Computed values

[r2SCAN] P-4m2 Si3Ge with 7.5×10²⁰ Ti atoms/cm³ occupying 6.25% of the Ge positions, non-SOC calculation, ordered alloy host at its undoped r2SCAN lattice constants, periodic neutral impurity array (remark: not checked against measurements): mean energy of the Ti d level in the conduction band relative to the VBM = 1.24 eV, lowest energy of the titanium d level in the conduction band, referenced to the top of the valence band = 0.58 eV, highest energy of the Ti d manifold in the CB relative to the VB edge = 2.50 eV, fractional occupation of the Ti d level in the conduction band = 0.0 %, projection of the conduction-band Ti d level onto the Ti atom = 54 %
[r2SCAN] 3C polytype of SiC (F-43m) with titanium substituting for 6.25% of the carbon at a dopant density of 3.0×10²¹ cm⁻³, ordered neutral dopants, r2SCAN lattice parameters of the pristine host, site symmetry 3m, spin-orbit coupling neglected (remark: not checked against measurements; the valence band edge is ill-defined): mean energy of the Ti d level in the conduction band relative to the VBM = 3.63 eV, lowest energy of the titanium d level in the conduction band, referenced to the top of the valence band = 2.33 eV, highest energy of the Ti d manifold in the CB relative to the VB edge = 6.31 eV, fractional occupation of the Ti d level in the conduction band = 0.0 %, projection of the conduction-band Ti d level onto the Ti atom = 42 %